compound & space group & system & method & remark & energy of formation [eV] \\
\hline
La2Rh3Al & R-3m & neutral Rh-on-La antisite, 24-atom cell, from the pure elements & vdW-DF-cx & doubtful: it includes the strain energy of another functional's geometry & 2.29 \\